Computed values

HSE06 ΔSCF on r2SCAN geometries run on amorphous In-Ga-Zn oxide (In:Ga:Zn = 1:3:6), Zn atom (with a share of the trapped electrons; neighbours O at 2.03, 2.03 and 2.05 Å; nearest metal Zn at 2.49 Å; 2.82 Å from the defect) at an O vacancy holding one H (charge -1; as H on metal; the missing O was bonded to 1 In and 2 Zn; nearest metals Zn at 1.8 Å, In at 2.1 Å, Zn at 2.8 Å, Zn at 2.8 Å and Zn at 3.0 Å) (remark: not checked against measurements; a learned potential made the glass; it may ionize in a larger cell; metals trap two of the electrons, and in HSE06 such forms are almost never as stable as charge +1; without the cell's charged background, about 0.2 eV higher per unit of positive charge) finished: core-electron binding energy shift ΔCEBE of Zn 2p from the Zn mean in the defect-free film = -0.31 eV
r2SCAN ΔSCF run on amorphous InGaZnO4 of low density (5.24 g/cm³), Zn atom (with a share of the trapped electrons; neighbours O at 1.92, 1.93 and 2.37 Å; nearest metal Ga at 2.41 Å; 1.9 Å from the defect) at an O vacancy (charge 0; the missing O was bonded to 2 Ga and 1 Zn; nearest metals Ga at 1.7 Å, Ga at 1.8 Å, Zn at 1.9 Å, Zn at 2.9 Å and Zn at 3.6 Å) (remark: not checked against measurements; a learned potential made the glass) finished: core-electron binding energy shift ΔCEBE of Zn 2p from the Zn mean in the defect-free film = -0.18 eV
HSE06 ΔSCF run on bilayer of a-HfO₂ on top of a-In₃GaZn₂O₈, Zn atom (bonded to 4 O at 1.90 to 2.07 Å; 6.1 Å into the amorphous In3GaZn2O8 from the interface) in a stack (remark: atoms' shifts narrowly missed their lab check; one small model of the interface) finished: Zn 2p binding energy shift relative to the average inside the amorphous In₃GaZn₂O₈ = 0.10 eV
r2SCAN ΔSCF run on amorphous In-Zn-O with In:Zn = 1:5, metal with a share of the trapped electrons at an O vacancy holding one H (charge -1; with two electrons trapped on metals) (remark: not checked against measurements; a learned potential made the glass; without the cell's charged background, about 0.2 eV higher per unit of positive charge; most sites may ionize in a larger cell; most sites are probably less stable than at charge +1) finished: Zn 2p XPS binding-energy shift from the element's average in the defect-free film (mean over 6 Zn-occupied sites) = 0.21 eV, lowest shift in Zn 2p core-electron binding energy (ΔCEBE) among 6 zinc sites, measured from the zinc mean in the defect-free film = -0.15 eV, Zn 2p BE shift vs. the defect-free film's Zn mean (highest of 6 sites occupied by Zn) = 0.61 eV
HSE06 ΔSCF on r2SCAN geometries run on c-In₂O₃, Zn–vacancy defect pair (ZnIn–VO), charge +1, on the In site with 6 O at 2.13 to 2.23 Å, atom: Zn with 5 O at 2.01 to 2.17 Å, part of the defect (remark: such values missed their lab check, which had only other elements) finished: Zn 2p binding energy minus that of zinc substituting for indium in charge state -1 = 1.01 eV
LAK ΔSCF on r2SCAN geometries run on amorphous Ga-Zn-O with Ga:Zn = 1:5, Zn atom (neighbours O at 1.90, 1.96, 2.01 and 2.10 Å; nearest metal Ga at 2.95 Å; 2.63 Å from the defect) at interstitial H (charge +1; as a hydroxyl; nearest metals Zn at 2.4 Å, Zn at 2.6 Å, Zn at 2.6 Å, Zn at 3.0 Å and Ga at 3.0 Å) (remark: not checked against measurements; a learned potential made the glass; without the cell's charged background, about 0.2 eV higher per unit of positive charge) finished: core-electron binding energy shift ΔCEBE of Zn 2p from the Zn mean in the defect-free film = 0.10 eV
HSE06 ΔSCF on r2SCAN geometries run on a-In–Ga–Zn–O with cation ratio In:Ga:Zn = 1:1:4, Zn atom (neighbours O at 1.91, 1.93, 2.06, 2.24 and 2.25 Å; nearest metal Ga at 2.87 Å; 2.76 Å from the defect) at interstitial H (charge +1; as a hydroxyl; nearest metals Zn at 2.3 Å, Ga at 2.4 Å, Ga at 2.7 Å, Zn at 2.8 Å and Zn at 3.2 Å) (remark: not checked against measurements; a learned potential made the glass; includes a lasting rearrangement of the glass; without the cell's charged background, about 0.2 eV higher per unit of positive charge) finished: core-electron binding energy shift ΔCEBE of Zn 2p from the Zn mean in the defect-free film = 0.06 eV
HSE06 ΔSCF on r2SCAN geometries run on amorphous In-Zn-O with In:Zn = 1:1, Zn atom (with a share of the trapped electrons; neighbours O at 2.02, 2.02 and 2.05 Å; nearest metal In at 2.71 Å; 1.7 Å from the defect) at an O vacancy (charge 0; the missing O was bonded to 2 In and 3 Zn; nearest metals Zn at 1.7 Å, In at 2.0 Å, Zn at 2.2 Å, Zn at 2.6 Å and In at 2.6 Å) (remark: not checked against measurements; a learned potential made the glass) finished: core-electron binding energy shift ΔCEBE of Zn 2p from the Zn mean in the defect-free film = 0.09 eV
HSE06 ΔSCF on r2SCAN geometries run on a-In–Ga–Zn–O with cation ratio In:Ga:Zn = 10:1:1, Zn atom (neighbours O at 1.91, 1.96, 2.02 and 2.08 Å; nearest metal In at 3.06 Å; 2.66 Å from the defect) at interstitial H (charge +1; as a hydroxyl; nearest metals In at 2.5 Å, In at 2.7 Å, Zn at 2.7 Å, In at 2.9 Å and In at 3.1 Å) (remark: not checked against measurements; a learned potential made the glass; without the cell's charged background, about 0.2 eV higher per unit of positive charge) finished: core-electron binding energy shift ΔCEBE of Zn 2p from the Zn mean in the defect-free film = 0.55 eV
LAK ΔSCF on r2SCAN geometries run on amorphous Ga-Zn oxide (Ga:Zn = 5:1), Zn atom (neighbours O at 1.90, 1.96, 1.97, 2.13 and 2.29 Å; nearest metal Ga at 3.16 Å), defect-free, quenched sample 2 (remark: not checked against measurements; a learned potential made the glass) finished: core-electron binding energy shift ΔCEBE of Zn 2p from the Zn mean in the defect-free film = -0.46 eV
HSE06 ΔSCF on r2SCAN geometries run on a-In–Ga–Zn–O with cation ratio In:Ga:Zn = 2:1:1, Zn atom (with a share of the trapped electrons; neighbours O at 1.92, 2.00 and 2.18 Å; nearest metal Ga at 2.34 Å; 4.05 Å from the defect) at interstitial H (charge -1; as a hydroxyl; nearest metals Ga at 2.4 Å, In at 2.7 Å, In at 2.7 Å, In at 2.8 Å and In at 2.8 Å) (remark: not checked against measurements; a learned potential made the glass; metals trap two of the electrons, and in HSE06 such forms are almost never as stable as charge +1; without the cell's charged background, about 0.2 eV higher per unit of positive charge) finished: core-electron binding energy shift ΔCEBE of Zn 2p from the Zn mean in the defect-free film = -0.14 eV
r2SCAN ΔSCF on HSE06 geometries run on amorphous SiO2 on amorphous InGaZnO4, Zn atom (bonded to 4 O at 1.91 to 2.10 Å; 2.7 Å from the defect's centre; 0.4 Å into the amorphous InGaZnO4 from the interface) at an O vacancy with added 2 H (charge +4; 0.8 Å into the amorphous SiO2 from the interface) in a stack (remark: atoms' shifts narrowly missed their lab check; one small model of the interface; includes a wider rearrangement of the stack; the passivant doesn't stay bonded at the defect) finished: XPS binding-energy shift of Zn 2p from the same atom's defect-free value = 1.21 eV